First-principles data

- wurtzite ZnO in P6$_3$mc, #186, complex formed by a magnesium-on-zinc substitution and a vacancy on the zinc sublattice, charge 0, spin 1, about C1 symmetry, nucleus: Zn with 4 O at 1.94 to 2.01 Å, 5.31 Å from the atom with the most spin: DD-PBE0 on HSE06 geometries ⁶⁷Zn electric quadrupole coupling e²qQ/h 17.2 MHz, Voronoi spin population of the atom 0.005 electrons
- InGaZnO$_4$ in P2/m, #10, complex formed by zinc on the gallium site and interstitial hydrogen, Ga and Zn ordered in rows, charge +1, spin 1/2, about C1 symmetry, nucleus: Zn with 5 O at 1.93 to 2.17 Å, part of the defect, 2.06 Å from the atom with the most spin: r²SCAN on HSE06 geometries ⁶⁷Zn electric quadrupole coupling e²qQ/h 15.6 MHz, Voronoi spin population of the atom 0.005 electrons